When NaPt3B (space group P6/mmm) is calculated with DFT (PBEsol), the electronic DOS in a window of about ±0.4 eV centered on the Fermi energy is 0.286 states/eV per atom.

When a Fe-for-Ni substitution in tetragonal NiBaS2 (space group No. 129) (dopant: Fe, 25%) is calculated with DFT (PBE) (remark: doubtful), the electronic DOS in a window of about ±0.4 eV centered on the Fermi energy is 0.508 states/eV per atom, the spin polarization near EF is -3.19 %, the total spin magnetic moment of the cell is 1.495 μB and the maximum site-projected spin moment is 2.268 μB.

When a neutral vacant Hf site (site 4 of 4) in trigonal NbZrHf4N6 (space group No. 156) (36-atom simulation cell) is calculated with DFT (PBE), the electronic DOS in a window of about ±0.4 eV centered on the Fermi energy is 0.274 states/eV per atom.

When a Zn-for-Al substitution (site 1 of 3) in hexagonal Al5Mo (space group No. 182) (substitution level 1/30) is calculated with r2SCAN meta-GGA, the electronic DOS in a window of about ±0.4 eV centered on the Fermi energy is 0.188 states/eV per atom.

We ran DFT (PBEsol) on an Ag-for-Co substitution in half-Heusler CoMnSb (substitution level 1/8) and found that its electronic DOS in a window of about ±0.4 eV centered on the Fermi energy is 0.607 states/eV per atom, its total spin magnetic moment of the cell is 26.53 μB and its maximum site-projected spin moment is 3.608 μB.

When a C-for-B substitution in hexagonal rhenium diboride (space group No. 194) (substitution level 1/16) is calculated with rSCAN (remark: doubtful), the electronic DOS in a window of about ±0.4 eV centered on the Fermi energy is 0.190 states/eV per atom.

We ran LAK on an As-for-S substitution (next to 3 Ta) in hexagonal ordered Ta0.5Nb0.5S2 (space group No. 194) (dopant: As, 12.5%) and found that its electronic DOS in a window of about ±0.4 eV centered on the Fermi energy is 0.511 states/eV per atom.

When a neutral H interstitial defect in hexagonal titanium (space group No. 191) (36-atom simulation cell) is calculated with DFT (PBEsol), the electronic DOS in a window of about ±0.4 eV centered on the Fermi energy is 1.102 states/eV per atom.

When a Zn-for-Mg substitution (next to 6 Cd and 6 Mg) in orthorhombic CdMg2 (space group No. 63) (substitution level 1/24) is calculated with r2SCAN meta-GGA (remark: doubtful), the electronic DOS in a window of about ±0.4 eV centered on the Fermi energy is 0.278 states/eV per atom.

We ran DFT (PBEsol) on orthorhombic WNbVTaO8 (space group No. 44) and found that its electronic DOS in a window of about ±0.4 eV centered on the Fermi energy is 0.360 states/eV per atom.

We ran DFT (PBE) on a neutral Ti-on-Ir antisite (site 2 of 2) in Ti6Ir7Al16 (space group Fm-3m) (29-atom cell) and found that its electronic DOS in a window of about ±0.4 eV centered on the Fermi energy is 0.594 states/eV per atom.

We ran r²SCAN+D3(BJ) on hexagonal WNbSe2Te2 (space group No. 187) (remark: doubtful) and found that its electronic DOS in a window of about ±0.4 eV centered on the Fermi energy is 0.471 states/eV per atom.